Calculated properties

At the HSE06 level, InSSbSn (space group R3m) shows a calculated widest DOS gap near the Fermi level E_F of 0.210 eV and a calculated HOMO-LUMO energy gap ΔE_HL of 0.210 eV.

At the r2SCAN+rVV10 level, the (11-20) surface of RbCoBiCl6 (space group P312) (6.7 Å film) shows a conduction band minimum below the vacuum level of 4.60 eV.

At the r2SCAN+D3(BJ)-ATM level, C2GaSTi4 (space group P-6m2) shows a V/N of 12.9 Å3/atom.

According to vdW-DF-C09, La2Bi2O4I3Br (space group I4mm) (remark: doubtful: it includes the strain energy of another functional's geometry) has a mixing energy relative to LaBiO2I2 and LaBiO2Br2 in the P4mm structure of 15.52 meV atom⁻¹.

According to HISS, the point defect F_{O} (site 3 of 6) in α-CuI2O6 (sublattice concentration 1/24) (remark: doubtful) has a calculated widest DOS gap near the Fermi level E_F of 0.888 eV.

At the PBEsol+DMFT level, Cr2C (space group R-3m) shows a largest lasting magnetic moment of any d shell in the paramagnetic regime of 0.253 μ_B and a largest instantaneous d-electron local moment of 1.944 μ_B.

At the PET-OMat-S (machine-learned potential) level, CuFeNi2Ru2 (space group C2) (remark: not the ground state) shows an incompressibility of 154 GPa.

According to rVV10, a (0001) film of Ru2IrO6 (about 8 Å thick ({111} on the underlying cubic axes), with S for the outermost O) has an average DOS within approximately ±0.2 eV of the Fermi level of 0.578 states/eV per atom.

At the HISS level, theta-NTa shows an average DOS within approximately ±0.4 eV of the Fermi level of 0.018 states/eV per atom.

According to AM05, a (100) slab of NiP2Zr (space group P4/nmm) (3.6 Å thick) has an average DOS within approximately ±0.2 eV of the Fermi level of 0.473 states/eV per atom.

According to LDA, a (10-10) slab of O3Re (space group P6/mmm) (15.4 Å thick) has a workfunction of 6.87 eV. When O3Re (Pm-3m) is measured, the work function is 6.75 eV (film, polycrystalline).

At the HSE06 level, the point defect S_{O} (site 1 of 2) in Ba3MoO6 (space group R-3) (sublattice concentration 1/24) shows a substitution energy E_sub of 2.29 eV.

According to PBEsol, the point defect Mn_{V} in CNVZr (space group R-3m) (sublattice concentration 1/8) has a unit cell dimension a of 3.110 Å, a c-axis length of 29.83 Å, an average nearest-neighbor distance at the 6-coordinate dopant site of 2.101 Å and a lattice volume change on a per-atom basis of 0.182 %.

At the PBEsol level, tetragonal CsO2 shows an average DOS within approximately ±0.2 eV of the Fermi level of 2.181 states/eV per atom and an average Fermi velocity of 1.022 10⁵ m/s.

According to LDA, the neutral point defect V_{Cd} (site 2 of 3) in ordered Cd0.5Zn0.5S (space group P3m1) (pure-element reservoirs, 36-atom supercell) (remark: doubtful: it includes the strain energy of another functional's geometry) has a formation energy of 3.77 eV.

According to PBEsol, a (010) slab of Al7Co2Fe2 (space group C2/m) (7.4 Å thick) has a workfunction of 4.10 eV.